Computed values

AsGa [#194]; PBE (remark: doubtful: it includes the strain energy of another functional's geometry); energy relative to the zinc blende structure: 357.0 meV/atom
InP [#187]; GFN1-xTB (tight binding); energy relative to the zinc blende structure: 170.3 meV/atom
wurtzite AlAs [P63mc]; PBEsol; energy relative to the zinc blende structure: 4.78 meV/atom
moissanite-6H (CSi), relaxed from P63mc polymorph 2; LDA (remark: doubtful: it includes the strain energy of another functional's geometry); energy relative to the zinc blende structure: -1.01 meV/atom
rock salt GaP; MACE-MPA-0 (machine-learned potential); energy relative to the zinc blende structure: 355.0 meV/atom
wurtzite GaN [#186]; WC; energy relative to the zinc blende structure: -5.26 meV/atom
TeZn [#181]; PET-MAD-S 1.6 (machine-learned potential); energy relative to the zinc blende structure: 164.7 meV/atom
NiAs-type MgTe [P63/mmc]; PBEsol; energy relative to the zinc blende structure: -19.33 meV/atom
wurtzite CdS [#186]; PBEsol+D3(BJ); energy relative to the zinc blende structure: -0.91 meV/atom
rock salt BP; PET-OMat-S (machine-learned potential); energy relative to the zinc blende structure: 1034 meV/atom